Calculated properties

At the HSE06 level, Al6 Mo1 O12 in R-3, #148 (+1.12% [11-20]/[1-100] shear strain) shows a calculated Eg^dir of 3.761 eV.